An O atom (bonded to 2 In and 1 Ga; to 2 In and 2 Ga without the defect; 2.48 Å from the defect) at an O vacancy (charge +2; the missing O was bonded to 2 In and 1 Zn; nearest metals In at 2.2 Å, In at 2.4 Å, Zn at 2.6 Å, Zn at 3.7 Å and Zn at 3.7 Å) in amorphous InGaZnO4 with a low mass density of 5.53 g cm⁻³ was studied in DFT-r2SCAN (remark: not checked against measurements; a learned potential made the glass; without the cell's charged background, about 0.2 eV higher per unit of positive charge; with the core hole its sign may differ), where its O 1s binding energy shift in the initial-state approximation, relative to the O mean in the pristine film equals -0.19 eV and its initial-state chemical shift of the O 1s XPS binding energy from the same atom's defect-free value equals -0.16 eV.
pseudomorphic Ti on Ag(100) was studied in DFT-PBEsol (remark: the same calculation in r2SCAN+rVV10 missed its lab check on wetting), where its energy cost per film atom of growing monolayer 1 from strain-free bulk metal (negative when wetting is favoured) equals 0.81 eV, its per-atom energy of added monolayer 2 with the unstrained bulk metal as zero equals -0.64 eV, its per-atom energy of added monolayer 3 with the unstrained bulk metal as zero equals 0.16 eV, its energy per unit area to cover the bare substrate with one monolayer taken from the bulk metal equals 1.57 J m⁻², its E_b(1 ML) = (E_slab + N E_atom − E_ML/slab)/N equals 5.02 eV and its energy per film atom to move the first monolayer from on top of the substrate to just below its top layer equals -0.71 eV.
The band of the Ga-Cl stretch of Cl bonded to Ga (mixed with the motion of the slab's own bonds; 3 modes per cell) on GaN(0001), with three Cl for every four top Ga atoms (1.0 nm² cell) was studied in rev-vdW-DF2 (remark: the slab has an unscreened polarization field; less sure, as it couples to atoms that were held), where its harmonic band position averaged over modes with intensities as weights equals 389 cm^-1.
Within rev-vdW-DF2, the reaction CH3CH2CHCH2* → CH3CHCHCH2* + H* on Ir(111) is found to have a C-H separation at the saddle point for the dissociating bond of 1.45 Å, a TS imaginary mode frequency with a frozen slab (absolute value) of 672 cm^-1, a Bader charge on the adsorbate in the transition state (net) of 0.08 e and a ZPE correction to the forward barrier of -0.12 eV.
Within rev-vdW-DF2, Mo((CH3)3CN)2(N(CH3)2)2 adsorbed on Mo(110) precovered with 4.6 CN per nm² (simulation cell of 1.75 nm² in the surface plane) (remark: this method missed its lab check on clean surfaces; the surface itself rearranges; the layer rearranges into a higher form than its reference, and a lower one may exist) is found to have an adsorbate binding energy (negative = attractive) of -2.17 eV and an adsorption energy difference from the bare surface (positive if weaker) of 2.51 eV.
Within r2SCAN+rVV10, the reaction Cu* + Cl* + CNCH3(g) → Cu vacancy + CuCl(CNCH3)(g) at a top Cu atom (originally bonded to 3 Cl) on CuCl(110) facet (lateral cell area of 1.60 nm²) (remark: not checked against measurements; the whole slab distorted, so it may not be the real surface) is found to have an energy change of the overall reaction per etched atom of 0.49 eV.
A Cl atom (in CH3AlCl; bonded to Al; accepting an H bond from O) of the adsorbed product of the step O-H* + AlMe2Cl → O-AlMeCl* + CH4 on hydroxylated α-Al2O3(0001) slab carrying 15.3 bridging OH groups per square nanometer of surface (surface coverage 0.73 nm⁻²) was studied in r2SCAN+rVV10 (remark: the product may have lower forms), where its length of the Cl–Al bond equals 2.38 Å, its r(H···A) as hydrogen-bond acceptor from O–H equals 2.05 Å and its Δz above the uppermost heavy atom of the adsorbate-free surface equals 2.6 Å.
The recoil ejection of CH3 from the surface of α-cristobalite SiO2(101) with 4.9 OCH3 per nm² (T = 0 K, supercell area 1.63 nm², one trajectory following a 6.186 eV outward normal recoil of the whole CH3 species, with its C atom 1.02 Å deeper than the topmost atom and 1 C–O bond to the surface) was studied in r2SCAN molecular dynamics, where its m(CH3) within the atomic spheres at t = 157.25 fs equals 0.46 μB and its m(CH3) within the atomic spheres at t = 196.25 fs equals 0.45 μB.
The point defect As_i in C (carbon) (Fd-3m) was studied in DD-RSH-CAM (remark: this charge state isn't settled), where its nearest-neighbour As–C distance, charge state +2 equals 1.74 Å and its nearest-neighbour As–C distance, charge state +1 equals 1.70 Å.
Within ωB97M-V//ωB97X-D3(BJ), the gas-phase ion-pair formation e⁻ + SiCl(OMe)3 → Si(OMe)3⁺ + Cl⁻ + e⁻ (remark: not checked against measurements) is found to have a thermochemical reaction threshold ΔE(0 K) of 7.63 eV.
Within scalar-relativistic ωB97M-V, the He–Be pair (neutral atoms, isolated) (lowest electronic state found, relative to the separated-atom limit) (remark: not checked against measurements) is found to have an interatomic potential at 0.25 Å of 181.2 eV, an interatomic potential at 0.3 Å of 131.4 eV, an interatomic potential at 0.35 Å of 97.40 eV, an interatomic potential at 0.4 Å of 73.06 eV, an interatomic potential at 0.45 Å of 55.26 eV and an interatomic potential at 0.5 Å of 42.07 eV.
Within HSE06-D3(BJ)//r2SCAN+rVV10, the reaction SnH* + 3 F* → Sn vacancy + SnHF3(g) at a top Sn atom (originally bonded to 6 F) on SnF4(001) (1.65 nm² cell) (remark: not checked against measurements; a state may be metastable) is found to have an energy change on desorption of the etch product of 4.04 eV.